Calculated properties

EAM (force field) gives CoAu4Ni2Cu (P4mm, no. 99) a lowest optical phonon frequency at Γ (imaginary shown as negative) of 44.68 1/cm.

PET-OMat-S (machine-learned potential) predicts that Co2Pd4Ni3 (C2/m, no. 12) has a lowest optical phonon frequency at Γ (imaginary shown as negative) of 65.89 1/cm.

r2SCAN+D3(BJ) predicts that C3H3IN2O3 (P21/m) has a lowest optical phonon frequency at Γ (imaginary shown as negative) of 34.26 1/cm.

MACE-MPA-0 (machine-learned potential) predicts that MnRh5Ag2 (I4/mmm, no. 139) (remark: not the ground state) has a lowest optical phonon frequency at Γ (imaginary shown as negative) of 86.58 1/cm.

hybrid DFT (HSE06) gives Y2AsTe (R-3m, no. 166) a lowest optical phonon frequency at Γ (imaginary shown as negative) of 121.0 1/cm.

MACE-MPA-0 (machine-learned potential) predicts that LaSeBr (Pnma, no. 62) has a lowest optical phonon frequency at Γ (imaginary shown as negative) of 21.34 1/cm.

PET-OMat-S+D3(BJ) (machine-learned potential) predicts that Na2H11PO8 (Pmn2_1, no. 31) (+1.5% uniaxial deformation along [100]) has a lowest optical phonon frequency at Γ (imaginary shown as negative) of 69.74 1/cm.

MACE-MPA-0 (machine-learned potential) gives Li3MgO (Pm-3m, no. 221) a lowest optical phonon frequency at Γ (imaginary shown as negative) of 117.5 1/cm.

SevenNet-0 (machine-learned potential) gives Nb6C5P (P-31m, no. 162) a lowest optical phonon frequency at Γ (imaginary shown as negative) of 45.62 1/cm.

SevenNet-l3i5 (machine-learned potential) predicts that Ba7Bi3N2 (I4/mmm, no. 139) has a lowest optical phonon frequency at Γ (imaginary shown as negative) of -114.2 1/cm.

MACE-MPA-0 (machine-learned potential) predicts that CdSbS2Cl (C2/m, no. 12) has a lowest optical phonon frequency at Γ (imaginary shown as negative) of 36.62 1/cm.

MACE-MPA-0 (machine-learned potential) predicts that Li2MgSnS4 (I-4) has a lowest optical phonon frequency at Γ (imaginary shown as negative) of 113.4 1/cm.

PET-MAD-S 1.6 (machine-learned potential) predicts that ordered In0.2Al0.8P0.4As0.6 (Imm2, no. 44) has a lowest optical phonon frequency at Γ (imaginary shown as negative) of 62.65 1/cm.

DFT (PBEsol) predicts that Sr2OPo (P4/nmm, no. 129) has a lowest optical phonon frequency at Γ (imaginary shown as negative) of 35.82 1/cm, an orientationally averaged electronic relative permittivity ε_r,∞ of 6.163 and an isotropically averaged refractive index n(λ → ∞) of 2.483.

DFT (PBEsol) predicts that Ca2MgAg4Al3 (P-4m2, no. 115) has a lowest optical phonon frequency at Γ (imaginary shown as negative) of 50.12 1/cm.

PET-OMAD-S+D3(BJ) (machine-learned potential) predicts that C3H6N8 (P-1, no. 2) has a lowest optical phonon frequency at Γ (imaginary shown as negative) of 65.22 1/cm.

DFT-LDA gives FeCoNi6 (P4/mmm, no. 123) a lowest optical phonon frequency at Γ (imaginary shown as negative) of 155.1 1/cm.

MACE-MPA-0 (machine-learned potential) predicts that Cd7Se6Te (R3m, no. 160) has a lowest optical phonon frequency at Γ (imaginary shown as negative) of 17.41 1/cm.

PET-MAD-S 1.6+D3(BJ) (machine-learned potential) predicts that TiSn3SSe7 (P3m1, no. 156) has a lowest optical phonon frequency at Γ (imaginary shown as negative) of 16.25 1/cm.

MACE-MPA-0 (machine-learned potential) gives TiSi (Cmmm, no. 65) (+1.5% uniaxial deformation along [001]) a lowest optical phonon frequency at Γ (imaginary shown as negative) of 149.1 1/cm.

DFT (PBEsol) predicts that SnSi7C3Ge5 (R3m, no. 160) has a lowest optical phonon frequency at Γ (imaginary shown as negative) of 41.93 1/cm.

SevenNet-0 (machine-learned potential) gives Ag8Sn3 (C2/m, no. 12) a lowest optical phonon frequency at Γ (imaginary shown as negative) of 29.20 1/cm.

vdW-DF2 predicts that ZnBi2 (P-3m1) has a lowest optical phonon frequency at Γ (imaginary shown as negative) of 61.24 1/cm.

rVV10 gives C22H12N2O2S (P-1, no. 2) (at 1.5 GPa) a lowest optical phonon frequency at Γ (imaginary shown as negative) of 44.36 1/cm.

SevenNet-0 (machine-learned potential) gives VFe2B4 (Immm, no. 71) a lowest optical phonon frequency at Γ (imaginary shown as negative) of 129.0 1/cm.

DFT (PBEsol) predicts that Hg3Zn3S2Se4 (P3m1, no. 156) has a lowest optical phonon frequency at Γ (imaginary shown as negative) of 16.67 1/cm.

PET-OMat-S (machine-learned potential) predicts that WAu3Ni (C2/c, no. 15) has a lowest optical phonon frequency at Γ (imaginary shown as negative) of -49.87 1/cm.

MACE-MPA-0 (machine-learned potential) gives Sc3CoCu2 (P4/mmm) a lowest optical phonon frequency at Γ (imaginary shown as negative) of 82.11 1/cm.

rev-vdW-DF2 gives YPb3 (Pm-3m, no. 221) a lowest optical phonon frequency at Γ (imaginary shown as negative) of 62.16 1/cm.

MACE-MPA-0 (machine-learned potential) predicts that Mo4Al3 (Fmmm) has a lowest optical phonon frequency at Γ (imaginary shown as negative) of 44.66 1/cm.

DFT (PBEsol) predicts that ordered InGaS2.5Se0.5 (C2, no. 5) has a lowest optical phonon frequency at Γ (imaginary shown as negative) of 56.86 1/cm.

DFT (r2SCAN) gives FeCo2Ni (I-4m2, no. 119) a lowest optical phonon frequency at Γ (imaginary shown as negative) of 199.7 1/cm.